Simulation summary

Nb1 Si8 Ti2 Zr1 (Amm2) was studied in DFT-PBE, where its heat of formation equals -0.53 eV per atom. Within DFT-PBE, Ba1 Ca2 O9 Ti3 (Cmmm) is found to have a K$_{0}$ of 169 GPa.